Simulation summary

fluorite CaF2 was studied in r2SCAN, where its calculated density equals 3.22 g/cc, its energy relative to the most stable decomposition products equals -1359 meV per atom and its atomization energy per atom equals 5.53 eV/atom. As measured, it has a density of 3.18 g/cm³ (natural) and a cohesive energy of 5.35 eV per atom.

Sc3Ni2In3 (space group P-62m) was studied in r2SCAN, where its calculated density equals 6.54 g/cc, its energy relative to the most stable decomposition products equals 17 meV per atom, its atomization energy per atom equals 4.10 eV/atom and its density of states at the Fermi level equals 0.55 per eV per atom.

Hf2TiC3 (space group P-3m1) was studied in r2SCAN, where its calculated density equals 10.40 g/cc, its energy relative to the most stable decomposition products equals 40 meV per atom, its atomization energy per atom equals 7.72 eV/atom and its density of states at the Fermi level equals 0.13 per eV per atom.

Sb2TeI (space group R-3m) was studied in r2SCAN+rVV10, where its calculated density equals 5.88 g/cc, its energy relative to the most stable decomposition products equals 17 meV per atom, its atomization energy per atom equals 2.57 eV/atom and its density of states at the Fermi level equals 0.01 per eV per atom.

Within r2SCAN, CdGa4As4S (space group I-4) is found to have a calculated density of 5.15 g/cc, an energy relative to the most stable decomposition products of 88 meV per atom and an atomization energy per atom of 3.11 eV/atom.

CuCd3AlTe5 (space group C2221) was studied in r2SCAN+rVV10, where its calculated density equals 5.64 g/cc, its energy relative to the most stable decomposition products equals 14 meV per atom and its atomization energy per atom equals 2.89 eV/atom.

Within r2SCAN+rVV10, MnIrO4 (space group Cmmm) is found to have a calculated density of 8.63 g/cc, an energy relative to the most stable decomposition products of 38 meV per atom, an atomization energy per atom of 5.24 eV/atom and a density of states at the Fermi level of 0.27 per eV per atom.

Zr8Pt24B (space group P4mm) (no spin) was studied in r2SCAN, where its calculated density equals 16.92 g/cc, its atomization energy per atom equals 6.68 eV/atom and its density of states at the Fermi level equals 0.362 per eV per atom.

Within r2SCAN+U+rVV10, pseudobrookite-type CoTi2O5 is found to have a calculated density of 4.27 g/cc and an energy relative to the most stable decomposition products of 7 meV per atom.

WO(SO4)2 (space group P21/c) was studied in r2SCAN+rVV10, where its calculated density equals 3.98 g/cc, its energy relative to the most stable decomposition products equals 22 meV per atom and its atomization energy per atom equals 4.92 eV/atom.

Ba4Ag4Ge2Te9 (space group Pbam) was studied in r2SCAN, where its calculated density equals 6.04 g/cc, its energy relative to the most stable decomposition products equals -19 meV per atom and its atomization energy per atom equals 3.51 eV/atom.

Within revTPSS, CrCu63 (space group Fm-3m) is found to have a calculated density of 9.31 g/cc and a density of states at the Fermi level of 0.27 per eV per atom.

Within r2SCAN+rVV10, Cs3CdTe3 (space group P-1) is found to have a calculated density of 4.89 g/cc, an energy relative to the most stable decomposition products of 45 meV per atom and an atomization energy per atom of 2.65 eV/atom.

ScCoC2 (space group P4/nmm) was studied in r2SCAN, where its calculated density equals 5.31 g/cc, its energy relative to the most stable decomposition products equals 9 meV per atom, its atomization energy per atom equals 6.34 eV/atom and its density of states at the Fermi level equals 0.11 per eV per atom.

MoAl2 (space group Cmcm) was studied in r2SCAN, where its calculated density equals 5.53 g/cc, its energy relative to the most stable decomposition products equals 33 meV per atom, its atomization energy per atom equals 4.60 eV/atom and its density of states at the Fermi level equals 0.28 per eV per atom.

Ba2Y2O5 (space group Pbam) was studied in r2SCAN, where its calculated density equals 5.47 g/cc, its energy relative to the most stable decomposition products equals 51 meV per atom and its atomization energy per atom equals 6.30 eV/atom.

Mo3ReSb4O4F36 (space group P1) was studied in r2SCAN+rVV10, where its calculated density equals 4.19 g/cc, its energy relative to the most stable decomposition products equals 12 meV per atom and its atomization energy per atom equals 4.17 eV/atom.

Ba7YbW16O48 (space group Cm) was studied in r2SCAN+U, where its calculated density equals 7.54 g/cc and its energy relative to the most stable decomposition products equals 86 meV per atom.

AgHg2InS4 (space group Cm) was studied in r2SCAN+rVV10, where its calculated density equals 6.27 g/cc, its energy relative to the most stable decomposition products equals 42 meV per atom, its atomization energy per atom equals 2.81 eV/atom and its density of states at the Fermi level equals 0.00 per eV per atom.

MgHg2ZnTe4 (space group I-42m) was studied in r2SCAN+rVV10, where its calculated density equals 6.37 g/cc, its energy relative to the most stable decomposition products equals 14 meV per atom and its atomization energy per atom equals 2.33 eV/atom.

Nd2W3O12 (space group C2/c) was studied in r2SCAN, where its calculated density equals 6.91 g/cc and its energy relative to the most stable decomposition products equals -9 meV per atom. As measured, it has a density of 7030 kg/m³, or 7.03 g/cm³.

Within r2SCAN, YNb15C8 (space group Cm) (spin-paired calculation) is found to have a calculated density of 7.56 g/cc, an atomization energy per atom of 7.24 eV/atom and a density of states at the Fermi level of 0.473 per eV per atom.

Within HSE06, Ba8HfGe7O24 (space group P1) (spin-paired calculation) is found to have a calculated density of 5.17 g/cc.

LiBiTe2 (space group R-3m) was studied in r2SCAN, where its calculated density equals 6.53 g/cc and its atomization energy per atom equals 2.70 eV/atom.

Within r2SCANh, CaMg23Zn8S32 (space group P-42m) is found to have a calculated density of 2.52 g/cc and an energy relative to the most stable decomposition products of 49 meV per atom.

Within r2SCAN, Nb4GaC2 (space group Cmcm) is found to have a calculated density of 7.91 g/cc, an energy relative to the most stable decomposition products of 26 meV per atom, an atomization energy per atom of 6.85 eV/atom and a density of states at the Fermi level of 0.42 per eV per atom.

Within r2SCAN+rVV10, Fe4AlGe (space group C2/m) is found to have a calculated density of 7.27 g/cc, an energy relative to the most stable decomposition products of 36 meV per atom, an atomization energy per atom of 4.70 eV/atom and a density of states at the Fermi level of 0.42 per eV per atom.

Within r2SCAN, Mg2RhIn5 (space group P4/mmm) is found to have a calculated density of 6.71 g/cc, an energy relative to the most stable decomposition products of 96 meV per atom, an atomization energy per atom of 2.78 eV/atom and a density of states at the Fermi level of 0.37 per eV per atom.

Within LDA, ThWSi2 (space group Pnma) is found to have a calculated density of 10.68 g/cc and a density of states at the Fermi level of 0.51 per eV per atom.

Within r2SCAN+rVV10, Fe2Ni3 (space group I4/mmm) is found to have a calculated density of 8.76 g/cc, an energy relative to the most stable decomposition products of 31 meV per atom, an atomization energy per atom of 5.00 eV/atom and a density of states at the Fermi level of 0.61 per eV per atom.

Within r2SCAN, Zr2NbC3 (space group P-3m1) is found to have a calculated density of 6.95 g/cc, an energy relative to the most stable decomposition products of 4 meV per atom, an atomization energy per atom of 7.67 eV/atom and a density of states at the Fermi level of 0.26 per eV per atom.

CsTe4 (space group P21/c) was studied in r2SCAN+rVV10, where its calculated density equals 5.27 g/cc, its energy relative to the most stable decomposition products equals 0 meV per atom and its atomization energy per atom equals 2.64 eV/atom.